[r²SCAN+rVV10] monoclinic Hf0.5Zr0.5O2, space group P21/c, with Lu on 3.12% and Ta on 3.12% of cation sites, σ = 0, single SQS configuration, Hf15Zr15LuTaO64: effective coordination number around Ta = 6.6, mean interatomic distance from Ta to its bonded neighbors = 2.045 Å, effective coordination number around O = 3.4, mean interatomic distance from O to its bonded neighbors = 2.133 Å
[HSE06] carbon (C) (Fd-3m), Si at an interstitial site (Si_i), charge-neutral, N↑ − N↓ = 2 (remark: from a small supercell, whose images affect the defect strongly): Si–C distance (5th nearest C atom) = 1.87 Å, spring constant along the line from silicon to the 5th closest carbon atom = 8.3 eV/Å²
[optB88-vdW//rev-vdW-DF2] ZrI3 adsorbed on Si-terminated ZrSi2(021) (axes c < a < b) (remark: the same calculation in rev-vdW-DF2 missed its lab check on binding energies): ΔG of adsorption at 200 °C and a pressure of 10 Pa, harmonic adsorbate model = -2.47 eV, ΔG of adsorption at 300 °C and a pressure of 10 Pa, harmonic adsorbate model = -2.18 eV, ΔG of adsorption at 400 °C and a pressure of 10 Pa, harmonic adsorbate model = -1.90 eV
[ωB97M-V//ωB97X-D3(BJ)] the gas-phase ion-pair formation e⁻ + GeCp(OH) → Ge(OH)⁺ + Cp⁻ + e⁻ (remark: not checked against measurements): Eth (thermochemical, 0 K) = 7.76 eV
[r²SCAN molecular dynamics] bare GaAs(110), recoil ejection of As from the surface, kick along the outward normal to the As atom, which has 3 As-Ga bonds to the surface and is outermost, 1.35 nm² cell at 0 K (remark: not checked against measurements): recoil ejection threshold = 7.71 eV, Eth(recoil)/E_removal(frozen atoms) = 1.34
[r²SCAN] Zr-substituted wurtzite GaN (cation-site fraction 12.5%) with compensating cation vacancies (cation-site fraction 4.17%), σ = 0, single SQS configuration, Ga40Zr6N48 (remark: not checked against measurements): clamped static relative permittivity perpendicular to the c axis = 10.51, clamped static relative permittivity along the c axis = 14.93
[HSE06] H_i point defect near the interface of a-HfO2 on a-InGaZn4O7, 6.4 Å deep in the amorphous InGaZn4O7 measured from interface #2, number of bonds: 1 to O for charge +1 e, 1 to Ga for charge -1 e (remark: one site in one model; one charge is only metastable; this method missed its lab check; includes rebonding): mass-weighted distortion ΔQ (+1/-1) = 18.8 amu^½ Å
[B2GP-PLYP-D3(BJ)//ωB97X-D3(BJ)] gas-phase ion-pair formation e⁻ + BBr3(OMe2) → BBr2(OMe2)⁺ + Br⁻ + e⁻ (remark: not checked against measurements): Eth (thermochemical, 0 K) = 6.05 eV